| formula | case | method | remark | result |
|---|---|---|---|---|
| AlN(0001), with NH2 on three in four of the top Al atoms and NH3 on the rest, carrying the product of N-H* + MoOF4 → N-MoOF3* + HF | reaction MoOF3* + H2 → MoHOF2* + HF, 1.00 nm² cell | r2SCAN+rVV10 | the polar slab has an unscreened field; the precursor's own reaction is doubtful; the reference surface relaxed to a lower form | d_TS(Mo–H) of the bond formed in the reaction 1.92 angstrom; H-H distance at the transition state, for a bond that the reaction breaks 1.08 angstrom; Mo–F separation at the saddle point for the bond that breaks 2.58 angstrom; lower bound on the imaginary frequency along the reaction coordinate at the transition state 199 1/cm; ΔE_ZPE of the transition state with respect to the isolated reactants 0.14 eV |
| Cu2O(100) with 5.6 bridging OH per nm² (a model of copper's native oxide), carrying the product of Mo(cht)(CO)3 → Mo(cht)(CO)2* + CO | reaction Mo(cht)(CO)2* + H2 → Mo(cht)(CO)2(H2) (which leaves the surface), 1.43 nm² supercell | r2SCAN+rVV10 | the reference surface relaxed to a lower form | d_TS(Mo–H) of the bond formed in the reaction 2.48 angstrom; Mo–O separation at the saddle point for the bond that breaks 2.70 angstrom; lower bound on the imaginary frequency along the reaction coordinate at the transition state 118 1/cm; ΔE_ZPE of the transition state with respect to the isolated reactants 0.06 eV |
| methylated amorphous SiO2 (a model of SiOCH), with 2.8 Si-CH3 and 1.4 OH per nm², carrying the product of O-H* + Mo(MeCp)(CO)2(NO) → O-Mo(CO)2(NO)* + MeCpH | reaction Mo(CO)2(NO)* + H2 → Mo(CO)(NO)(H2)* + CO, 1.45 nm² supercell | r2SCAN+rVV10 | one patch of a glass that a learned potential made; the slab may have a lower form | d_TS(Mo–H) of the bond formed in the reaction 1.95 angstrom; Mo–C separation at the saddle point for the bond that breaks 2.94 angstrom; lower bound on the imaginary frequency along the reaction coordinate at the transition state 323 1/cm; ΔE_ZPE of the transition state with respect to the isolated reactants 0.08 eV |